Calculated properties

When a neutral N vacancy (site 1 of 6) in InGa3Al2N6 (P3m1) (36-atom cell) is calculated with DFT-PBE (remark: doubtful), the net magnetic moment of the simulation cell (spin only) is 0.125 Bohr magnetons and the maximum site-projected spin moment is 0.017 Bohr magnetons.
When Zn substituting for Al (site 2 of 2) in InGaAl2O6 (R3) (1 in 8) is calculated with PBE+D3(BJ), the net magnetic moment of the simulation cell (spin only) is 1 Bohr magnetons and the maximum site-projected spin moment is 0.147 Bohr magnetons.
When a Ga-for-Sn substitution in a sheet of SnAsSe$_{3}$ (1 in 6) is calculated with DFT-PBEsol (remark: doubtful), the net magnetic moment of the simulation cell (spin only) is 0.496 Bohr magnetons and the maximum site-projected spin moment is 0.042 Bohr magnetons.
When neutral antisite Ga on the P sublattice in zinc-blende GaP (F$\bar{4}$3m) (32-atom cell) is calculated with RPBE (remark: doubtful: the moment doesn't fit the electron count, so bands are partly filled on this k-mesh), the net magnetic moment of the simulation cell (spin only) is 0.888 Bohr magnetons and the maximum site-projected spin moment is 0.222 Bohr magnetons.